Computed values

When MnCu8Zn2 [P-1, no. 2] is calculated with r2SCAN meta-GGA, the average net Bader charge per Mn atom is 0.64 e, the average net Bader charge per Cu atom is -0.13 e and the average net Bader charge per Zn atom is 0.18 e.

When CaPt2O4 [P42/mmc] is calculated with r2SCAN meta-GGA, the average net Bader charge per Ca atom is 1.61 e, the average net Bader charge per Pt atom is 1.10 e and the average net Bader charge per O atom is -0.95 e.